Formula  Space group  Theory  Result
Rb3Ba2UTe6  C2/m, No. 12  r²SCAN+rVV10  centre of gravity of the occupied U 5f states with respect to the top of the valence band -0.53 eV; Te 5s electron count per atom (filled states) 1.8; centre of gravity of the occupied Te 5s states with respect to the top of the valence band -9.41 eV; Te 5p electron count per atom (filled states) 4.9; centre of gravity of the occupied Te 5p states with respect to the top of the valence band -1.03 eV
TlAg2RhBr6  R-3, No. 148  r²SCAN+rVV10  centre of gravity of the occupied Rh 4d states with respect to the top of the valence band -2.32 eV; Br 4p electron count per atom (filled states) 5.3; centre of gravity of the occupied Br 4p states with respect to the top of the valence band -2.65 eV
Cs2TlCuBr4  Cmcm, No. 63  r²SCAN+rVV10  centre of gravity of the occupied Cu 3d states with respect to the top of the valence band -0.80 eV; Br 4p electron count per atom (filled states) 5.6; centre of gravity of the occupied Br 4p states with respect to the top of the valence band -2.40 eV
CsTlPb2Br6  R3  r²SCAN+rVV10  centre of gravity of the occupied Pb 6s states with respect to the top of the valence band -6.91 eV; Pb 6p electron count per atom (filled states) 1.4; Br 4p electron count per atom (filled states) 5.5; centre of gravity of the occupied Br 4p states with respect to the top of the valence band -2.09 eV
GaCrTi3Se8  R3m  DFT-r2SCAN  centre of gravity of the occupied Ti 3d states with respect to the top of the valence band -2.41 eV; Se 4p electron count per atom (filled states) 4.5; centre of gravity of the occupied Se 4p states with respect to the top of the valence band -3.13 eV
La6ZnGe2S14  P3  DFT-r2SCAN  centre of gravity of the occupied Ge 4s states with respect to the top of the valence band -9.94 eV; Ge 4p electron count per atom (filled states) 2.2; S 3p electron count per atom (filled states) 4.7; centre of gravity of the occupied S 3p states with respect to the top of the valence band -1.96 eV
Cu2MgSnSe4  I-42m, No. 121  DFT-r2SCAN  centre of gravity of the occupied Se 4p states with respect to the top of the valence band -3.57 eV
Mg3GaAs3  Pnma, No. 62  DFT-r2SCAN  centre of gravity of the occupied As 4p states with respect to the top of the valence band -2.61 eV
Li2PbOsCl8  P-1  r²SCAN+rVV10  centre of gravity of the occupied Cl 3p states with respect to the top of the valence band -3.19 eV
Sr2GeTe4  Ama2  r²SCAN+rVV10  centre of gravity of the occupied Te 5p states with respect to the top of the valence band -1.66 eV
CsLiTlI3  Cmcm, No. 63  r²SCAN+rVV10  centre of gravity of the occupied I 5p states with respect to the top of the valence band -1.62 eV
RbTlHg2Cl8  P-1  r²SCAN+rVV10  centre of gravity of the occupied Hg 5d states with respect to the top of the valence band -5.40 eV; Cl 3p electron count per atom (filled states) 5.5; centre of gravity of the occupied Cl 3p states with respect to the top of the valence band -1.44 eV